Ba4TiSb4 (P4_2/nmc), antimony monovacancy by r²SCAN+rVV10 with HSE06 band edges => zero-phonon line energy E_ZPL for capture of an electron by the defect with charge +2 0.58 eV, relaxation energy E_rel (electron capture, initial charge +2) 0.18 eV, average phonon energy for electron capture in charge state +2 14 meV, Huang–Rhys factor S (lower bound, electron capture, q = +2) 12.7, classical barrier for nonradiative electron capture in the +2 charge state 0.23 eV, vertical emission energy for radiative electron capture by the +2 state 0.41 eV
carbon (Fd-3m), substitutional silicon impurity next to a substitutional magnesium impurity by r2SCAN => trap level Et − Ev (+/0) -0.08 eV, acceptor ionization energy (0/−) 3.62 eV, trap level Et − Ev (−/2−) 4.28 eV